r2SCAN+rVV10 gives SbCl2F (P-1) a density of 3.63 g/cc, a ΔE vs. competing phases of 16 meV per atom and an energy of cohesion of 3.13 eV/atom.
G₀W₀@r2SCAN (with r2SCAN's spin-orbit coupling added) predicts that rock-salt KBr has a calculated direct bandgap E_g,dir (G0W0 with SOC) of 7.40 eV and a smallest vertical gap minus band gap by single-shot GW including spin-orbit effects of 0.00 eV.
r2SCAN+rVV10 gives ZrSiS (P4/nmm, no. 129) a magnetization M of 0.00 μB per atom.
r2SCAN+rVV10 predicts that defect chalcopyrite In2ZnTe4 has a calculated Kane parameter E_p for the transition across the lowest direct bandgap of 6.65 eV.